Calculated properties

CuZnCoF6 [No. 15]
functional: r2SCAN+U
G-modulus: 32.9 GPa
Young's modulus E: 88.0 GPa
Poisson's ratio: 0.34
ρ: 4.89 g cm⁻³
incompressibility K: 86.4 GPa
universal elastic anisotropy (A_U): 0.44

Ti2O3F [No. 58]
functional: r2SCAN+U
G-modulus: 112 GPa
Young's modulus E: 287 GPa
Poisson's ratio: 0.28
ρ: 4.26 g cm⁻³
incompressibility K: 216 GPa
universal elastic anisotropy (A_U): 0.86
lab value: Ti2O3F (rutile, P42/mnm): density 4.26 g/cm³ (X-ray density, X-ray cell)

C20H17N3O3 [No. 1]
functional: r2SCAN+rVV10
G-modulus: 4.3 GPa
Young's modulus E: 11.6 GPa
Poisson's ratio: 0.36
ρ: 1.43 g cm⁻³
incompressibility K: 11.9 GPa
universal elastic anisotropy (A_U): 3.2

B2 ZrCu
functional: DFT (r2SCAN)
G-modulus: 40.3 GPa
Young's modulus E: 109 GPa
Poisson's ratio: 0.36
ρ: 7.40 g cm⁻³
incompressibility K: 126 GPa
universal elastic anisotropy (A_U): 0.19
lab value: ZrCu (amorphous): shear modulus 28.7 GPa (ultrasonic velocity), Young's modulus 84 GPa (metallic glass, compression test), Poisson's ratio 0.36 (293 K), bulk modulus 121.5 GPa (ultrasonic velocity); ZrCu (amorphous, metallic glass): density 7.33 g/cm³

CaPd6Sb [No. 123]
functional: DFT (r2SCAN)
G-modulus: 44.3 GPa
Young's modulus E: 119 GPa
Poisson's ratio: 0.35
ρ: 9.98 g cm⁻³
incompressibility K: 130 GPa
universal elastic anisotropy (A_U): 0.74

CaLaZnSi3 [Fmmm]
functional: DFT (r2SCAN)
G-modulus: 55.7 GPa
Young's modulus E: 135 GPa
Poisson's ratio: 0.21
ρ: 4.27 g cm⁻³
incompressibility K: 75.1 GPa
universal elastic anisotropy (A_U): 0.19

Sc3Ag2Al [No. 123]
functional: DFT (r2SCAN)
G-modulus: 39.2 GPa
Young's modulus E: 102 GPa
Poisson's ratio: 0.30
ρ: 5.29 g cm⁻³
incompressibility K: 86.4 GPa
universal elastic anisotropy (A_U): 1.5

Ba2Au3Sn4As [P-4m2]
functional: DFT (r2SCAN)
G-modulus: 21.9 GPa
Young's modulus E: 58.7 GPa
Poisson's ratio: 0.34
ρ: 8.80 g cm⁻³
incompressibility K: 62.0 GPa
universal elastic anisotropy (A_U): 0.20